Computed values

TiN(001)/P4mm-KNbO3(001)/TiN(001) capacitor under short-circuit boundary conditions, 16 cation planes thick, ending in NbO2 below and KO above, rock-salt TiN strained to fit the film, started as one domain, polarized toward the top interface, polarity named as it started / LDA on r2SCAN+rVV10 geometries (remark: the same calculation in HSE06 missed its lab check; the electrode is strained by up to 6.0%; the film split into two opposed domains, so its polarization and field are only means; carriers spilled into the film in r2SCAN+rVV10, so barriers and fields reflect a pinned band edge, not the interface; rough, as the potential in the film isn't linear) / Φn (P pointing away from the interface): -0.34 eV / Φn (P pointing toward the interface): -0.66 eV / hole Schottky barrier height with polarization pointing away from the interface: 1.81 eV / EF − EV at the interface that the polarisation points towards: 2.12 eV
(001)-oriented SrVO3/P4mm-PbZr0.5Ti0.5O3/SrVO3 heterostructure with SrO-terminated electrodes under short-circuit boundary conditions, film thickness 17 cation planes ending in (Zr,Ti)O2, alloy treated as ordered, cubic perovskite SrVO3 matched to the film, single-domain model with abrupt interfaces / PBEsol on r2SCAN+rVV10 geometries (remark: the same calculation in HSE06 missed its lab check; sensitive to spin; carriers spilled into the film in r2SCAN+rVV10, so barriers and fields reflect a pinned band edge, not the interface) / Φn (P pointing away from the interface): 1.34 eV / Φn (P pointing toward the interface): -0.33 eV / hole Schottky barrier height with polarization pointing away from the interface: 1.09 eV / EF − EV at the interface that the polarisation points towards: 2.76 eV